At the r2SCAN+rVV10 level, a shorted MIM capacitor with a wurtzite Al0.67Sc0.33N(0001) dielectric and Pt(111) electrodes (8 cation planes thick, ordered alloy with zigzag chains of the rarer cation, fcc Pt strained to fit the film, abrupt single-domain model, with 1/3 H added for each outermost cation at its top interface, polarized away from the top interface, at the interface that the polarization points away from) (remark: not checked against measurements) shows a greatest out-of-plane protrusion of the film's N atoms past its interfacial cation layer of 0.58 Å.